First-principles data

DFT-r2SCAN gives a Ga atom (bonded to 4 O; 3.73 Å from the defect) at an O vacancy (charge +2; the missing O was bonded to 2 Ga and 1 Zn; nearest metals Ga at 1.8 Å, Zn at 2.3 Å, Ga at 2.4 Å, Ga at 3.1 Å and Ga at 3.1 Å) in Ga-Zn-O in the amorphous phase (Ga:Zn at. ratio 2:1) (remark: such values missed their lab check; a learned potential made the glass) a quadrupole coupling C_Q of ⁷¹Ga of -16.2 MHz and a field-gradient asymmetry η of 0.29.
transition-state theory on PBEsol with r2SCAN+rVV10's prefactor predicts that a lone Pt adatom at a square-microfaceted A step on Os(0001) (remark: the same calculation in r2SCAN+rVV10 missed its lab check on barriers) has a rate per path of hopping on the terrace (25 °C) of 370000 s⁻¹, a rate per path of hopping on the terrace (100 °C) of 8.5e+06 s⁻¹, a rate per path of hopping on the terrace (250 °C) of 3e+08 s⁻¹ and a rate per path of hopping on the terrace (400 °C) of 2.2e+09 s⁻¹.
PBEsol (partly with r2SCAN force constants) + T-matrix and Boltzmann transport predicts that a vacancy on the Sb sublattice of zinc-blende GaSb (charge +1, no free-carrier scattering) (remark: the same calculation in r2SCAN missed its lab check on dopants that give free carriers; the defect's scattering is probably a little low; from a small supercell, whose images affect the defect strongly; the host's gap nearly or wholly closes in this functional; a lower structure may have been missed; this charge state may not be the stable one) has a lattice thermal conductivity at 300 K (1e17 defects/cm³) of 29.4 W/(m K), a lattice thermal conductivity at 300 K (1e18 defects/cm³) of 26.4 W/(m K), a lattice thermal conductivity at 300 K (1e19 defects/cm³) of 18.1 W/(m K), a lattice thermal conductivity at 300 K (1e20 defects/cm³) of 8.13 W/(m K) and a lattice thermal conductivity at 300 K (1e21 defects/cm³) of 2.64 W/(m K).
DFT-PBEsol predicts that the band of the Si-O stretch of OH bonded to Si (the higher in wavenumber of 2 such; 2 modes per cell) at the reacting site after the step O-H* + SiMe3(NMe2) → O-SiMe2(NMe2)* + CH4 on amorphous SiO₂ with 4.1 OH/nm² (1.5 nm² cell) (remark: not checked against measurements; one small patch, and a learned potential made the glass; the product may have lower forms) has an infrared intensity (per cell, field normal to the surface) of 86 km/mol.
DD-r2SCAN predicts that a substitutional fluorine impurity at the oxygen site (F_O) in sinoite (Si₂N₂O) (net spin 0 μB at charge +1 and 1 μB at charge 0) (remark: one charge is never the lowest (negative U); such values missed their lab check) has a relaxation energy (charge +1, from the geometry of charge 0) of 2.70 eV.
r2SCAN+rVV10 gives the etch step *La + *OH + HF(g) → *La-F + H2O(g) (HF turning OH into H2O; once the site has reacted with 1 HF) on bare hexagonal La2O3(0001) (1.20 nm² cell) a zero-point correction to the reaction energy (from the separated reactants to the separated products) of 0.01 eV.
HISS predicts that Ti replacing Ga near the interface of an amorphous HfO₂ layer on amorphous InGa₃Zn₂O₈ (0.5 Å into the amorphous InGa3Zn2O8 from interface 2, at a site bonded to 4 O) (remark: one site in one model; shallow levels aren't counted; includes a wider rearrangement of the stack) has a stable charge across the gap of amorphous InGa3Zn2O8 of 1 e.
PBEsol on HSE06 geometries gives an oxygen–beryllium defect pair (O_As–Be_Ga) in zinc-blende GaAs (charge -1, spin 1/2, about Cs symmetry, nucleus: As with 4 Ga at 2.46 Å, 6.21 Å from the atom with the most spin, mean of 2 alike) (remark: this charge is never the stable one) a net spin on the atom (in its Voronoi cell) of 0.017 electrons.
DFT-r2SCAN gives an H atom (neighbours Zn at 1.65 Å (which has 2 O), Zn at 1.73 Å (3 O); nearest O at 2.56 and 2.79 Å) at an O vacancy holding one H (charge 0; as H on metal; the missing O was bonded to 1 Ga and 2 Zn; nearest metals Zn at 1.6 Å, Ga at 1.9 Å, Zn at 1.9 Å, Zn at 3.1 Å and Zn at 3.5 Å) in amorphous Ga-Zn oxide (Ga:Zn = 1:5) (remark: a learned potential made the glass; it may ionize in a larger cell; this form is never the stable one in HSE06) a net s spin on the atom (in its PAW sphere) of 0.034 electrons.
DFT-PBEsol predicts that a single Sb adatom on Cu(110) (remark: not checked against measurements) has an adsorption energy from the free atom (negative if bound) of -4.445 eV.
DFT-PBEsol gives Sn:Hf₀.₅Zr₀.₅O₂ in the non-polar Pbcn phase, 6.25% Sn on cation sites (clamped to the polar phase's (001) plane at 0% biaxial strain, in its own lowest orientation, one quasi-random Hf15Zr15Sn2O64 cell) (remark: not checked against measurements) an energy relative to the polar Pca21 film of 77.6 meV per formula unit.
r2SCAN+rVV10 gives Hf₀.₅Zr₀.₅O₂:Ga,P (3.12 and 3.12 cat%, respectively) in the monoclinic P21/c phase (stress-free, one quasi-random Hf15Zr15GaPO64 cell) an effective coordination number of Ga of 5.5, a mean bond length of Ga of 2.005 Å, an effective coordination number of Hf of 6.5, a mean bond length of Hf of 2.117 Å, an effective coordination number of Zr of 6.5 and a mean bond length of Zr of 2.132 Å.
vdW-DF2 predicts that ethanethiol inhibitor adsorbed on uncovered Ni(100) (coverage 1.04 per nm², reacted: split into C2H5S (on Ni) and H (on Ni), 1 S-H bond opened) (remark: the same calculation in r2SCAN+rVV10 missed its lab check; other products may be lower) has a reactive adsorption energy from the gas (negative if exothermic) of -2.03 eV.
binary-encounter-Bethe (BEB) theory on G0W0 levels//ωB97X-D3(BJ) gives gaseous TiCpH3 (name: (cyclopentadienyl)trihydridotitanium) (remark: not checked against measurements) an electron-impact ionization rate coefficient (Maxwellian electrons, kT = 2 eV) of 5.6e-16 m³/s, an electron-impact ionization rate coefficient (Maxwellian electrons, kT = 3 eV) of 4.3e-15 m³/s, an electron-impact ionization rate coefficient (Maxwellian electrons, kT = 5 eV) of 2.6e-14 m³/s and an electron-impact ionization rate coefficient (Maxwellian electrons, kT = 10 eV) of 1.3e-13 m³/s.
r2SCAN+rVV10 predicts that the reaction Si-N + CH3OH → Si-OCH3 + H-N of one molecule with one Si-N bond in a-SiBCN containing 8 at.% H (Si₂₈B₂₄N₅₄C₈H₁₀ cell) (at one 1.78 Å bond picked as typical, with the attacked Si bonded to 4 N, and the leaving N to 3 Si at angles of 111° and 122° to the bond, at the transition state) (remark: the glass is a bond-switching model; other bonds change too) has an imaginary wavenumber with the rest of the glass held still of 1116 cm-1, a distance from the attacked Si to the leaving N of 2.00 Å, a distance from the attacked Si to the molecule's O of 1.95 Å, a distance from the molecule's O to the transferred H of 1.17 Å and a distance from the leaving N to the transferred H of 1.36 Å.
r2SCAN on HSE06 geometries predicts that a substitutional cadmium impurity at the gallium site (Cd_Ga) in α-GaN (charge 0, spin 1/2, about Cs symmetry, nucleus: N with 3 Ga at 1.94 to 1.95 Å and 1 Cd at 2.26 Å, with the most spin) (remark: in a test radical the isotropic part was over 25% off the all-electron value) has an isotropic ¹⁴N hyperfine coupling a of 24.2 MHz and an axial ¹⁴N hyperfine coupling b (A∥ = a + 2b) of 17.9 MHz.
DFT-PBEsol gives interstitial As in 4H-SiC (space group P63mc) (4H polytype, neutral, 1 unpaired electron) (remark: from a small supercell, whose images affect the defect strongly) a distance from As to Si (the 2 nearest Si) of 2.19 Å, a distance from As to Si (the 3rd nearest Si) of 2.20 Å and a distance from As to Si (the 4th nearest Si) of 2.22 Å.
RPBE + harmonic transition-state theory on rescaled r2SCAN geometries and vibrations predicts that interstitial phosphorus (Pᵢ) diffusion in MoSi₂ (space group I4/mmm) (on the way P takes a site of Si and pushes that atom out, in the fastest direction, along [001]) (remark: not checked against measurements; most of the impurity would be trapped at vacancies, so a measured diffusivity would be lower) has a log10 of the diffusivity in m²/s (100 °C) of -22.6, a log10 of the diffusivity in m²/s (400 °C) of -15.2, a log10 of the diffusivity in m²/s (800 °C) of -11.8, an activation energy of diffusion (Arrhenius slope at 400 °C) of 1.23 eV and a log10 of the diffusion prefactor D0 in m²/s (400 °C) of -6.0.
r2SCAN on HSE06 geometries gives Au on Sn's site in rutile SnO2 (space group P42/mnm) (charge 0, spin 1/2, about C2h symmetry, nucleus: Sn with 6 O at 2.05 to 2.09 Å, 3.71 Å from the atom with the most spin, mean of 4 alike) a net spin on the atom (in its Voronoi cell) of 0.001 electrons.
DFT-r2SCAN predicts that an O atom (bonded to 3 Ga; 2.73 Å from the defect) at an O vacancy holding one H (charge -1; as H on metal; the missing O was bonded to 3 Ga; nearest metals Ga at 2.0 Å, Ga at 2.0 Å, Ga at 2.6 Å, Ga at 2.7 Å and Ga at 3.0 Å) in non-crystalline Ga₂O₃ (remark: not checked against measurements; a learned potential made the glass; metals trap two of the electrons; without the cell's charged background, about 0.2 eV higher per unit of positive charge; with the core hole its sign may differ) has an initial-state O 1s binding-energy shift (relative to its element's mean in the defect-free film) of -0.16 eV and an initial-state O 1s binding-energy shift (relative to the same atom without the defect) of -0.44 eV.
r2SCAN molecular dynamics gives the recoil ejection of HfF from the surface of rearranged form of amorphous HfO2 with F, then modified (O replaced by 2 F: 1.7 per nm²) (kick along the outward normal to the group HfF as a whole, which has 1 Hf-O and 6 Hf-F bonds to the surface and whose Hf lies 1.76 Å below the highest atom, 1.19 nm² cell at 0 K) (remark: not checked against measurements; it probably comes clear as an ion, and the cost of making it neutral is counted; may be off, as the trajectory didn't conserve energy well; a learned potential made the glass) an outward kinetic energy left to the HfF5 once it has escaped (estimated after a recoil of 16.27 eV) of 0.61 eV.
r2SCAN+rVV10 with HSE06 band edges predicts that a substitutional silver impurity at the molybdenum site (Ag_Mo) in 3R-MoS₂ (remark: a charge may not be stable; a lower state may be missing) has a lowest stable charge of -2 e.
DFT-PBEsol predicts that perovskite SrTiO3 with 1 Ca for Sr and 1 Hf for Ti in 8 formula units (one quasi-random cell, stress-free, space group P1, pseudocubic axes a ≤ b ≤ c) (remark: not checked against measurements; the perovskite cell's tilts and polarity may come from its cation order; the cell is polar, so this may be a frozen ferroelectric's response; omits the quantum motion that keeps real SrTiO3 non-polar; includes local shifts around the defects) has an ionic polarization from formal charges of 17.3 μC/cm².
r2SCAN ΔSCF on r2SCAN+rVV10 geometries predicts that a Cl atom (in ClH2Si; bonded to Si) of reacted SiH2Cl2 (split into ClFH2Si (with F from the slab, with no bond to the surface) and Cl (on Zn)) on fluorinated wurtzite ZnO(10-10), with 11.9 F per nm² (coverage 0.75 per nm²) (remark: not checked against measurements; the surface is metastable, as it has a lower form; other products may be lower) has a core-level Cl 2p3/2 binding-energy shift (relative to Cl bonded to Si in gaseous SiH2Cl2) of -0.22 eV, an initial-state part of the Cl 2p3/2 shift (relative to Cl bonded to Si in gaseous SiH2Cl2) of 0.54 eV and a final-state (screening) part of the Cl 2p3/2 shift (relative to Cl bonded to Si in gaseous SiH2Cl2) of -0.76 eV.